Computed values

GGA-PBEsol predicts that Sn4SSeTe2 (space group R-3m) (P = 6 GPa) (remark: without LO-TO splitting) has an ω_max(Γ) of 215 cm-1. LDA predicts that Ni2Ga2Pb (space group P-3m1) (remark: without LO-TO splitting) has an ω_max(Γ) of 271 cm-1. PET-OMAD-S (machine-learned potential) gives In2STe2 (space group Imm2) (remark: without LO-TO splitting) an ω_max(Γ) of 317 cm-1. r²SCAN gives Sr4BiTe2Br (space group I4/mmm) (remark: without LO-TO splitting) an ω_max(Γ) of 127 cm-1. PET-OMat-S (machine-learned potential) gives TiCr2 (space group Fd-3m) (remark: without LO-TO splitting) an ω_max(Γ) of 413 cm-1. GGA-PBEsol gives MgZn4Se3Te2 (space group R3m) (remark: without LO-TO splitting) an ω_max(Γ) of 310 cm-1. PET-OMAD-S (machine-learned potential) predicts that CaMg2Cu4 (space group I4/mmm) (remark: without LO-TO splitting) has an ω_max(Γ) of 407 cm-1. GGA-PBEsol gives Ag5Pd (space group P-62m) (on the lattice of Ag5In) (remark: without LO-TO splitting) an ω_max(Γ) of 157 cm-1. GGA-PBEsol gives LuH2Se2Cl (space group P21/m) (remark: without LO-TO splitting) an ω_max(Γ) of 2269 cm-1. optB88-vdW predicts that CaMgLa2 (space group Fm-3m) (remark: without LO-TO splitting) has an ω_max(Γ) of 177 cm-1. GGA-PBEsol gives HgAlSeBr (space group Cm) (remark: without LO-TO splitting) an ω_max(Γ) of 494 cm-1. r²SCAN+D3(BJ) predicts that Sb2Se2Te (space group R-3m) (-1% uniaxial strain along [11-20]) (remark: without LO-TO splitting) has an ω_max(Γ) of 198 cm-1.